Computed values

| Crystal | Space group | Case | Theory | Theoretical electronic band gap [eV] |
|---|---|---|---|---|
| KLuFeCl6 | P312 | - | r2SCAN | 0.85 |
| Na2Al2SeS3 | C2 | - | AK13 | 5.60 |
| Pd2NiSn4 | R-3m | +3% uniaxial strain along [1-100] | r2SCAN | 0.00 |
| SnGeSi6 | I-4 | +2.4% biaxial strain in the (100) plane, other dimensions held | CAM-B3LYP | 3.46 |